Simulation summary

With r²SCAN+rVV10, we obtain for Cs2HgSiTe4 (space group I-42m) a 5p-projected electron count per Cs site in the occupied bands of 6.0, a mean energy of the filled cesium 5p states measured from the valence band edge of -8.40 eV, a 5d-projected electron count per Hg site in the occupied bands of 10, a mean energy of the filled mercury 5d states measured from the valence band edge of -6.40 eV, a 3p-projected electron count per Si site in the occupied bands of 2.5 and a 5s-projected electron count per Te site in the occupied bands of 1.8. Calculations on Y6ZnS5 (space group C2/m) with r2SCAN meta-GGA yield a 4d-projected electron count per Y site in the occupied bands of 2.2, a 3d-projected electron count per Zn site in the occupied bands of 9.9, an occupied Zn 3d band centre relative to E_F of -7.38 eV, a 3p-projected electron count per S site in the occupied bands of 4.7 and an occupied S 3p band centre relative to E_F of -5.25 eV.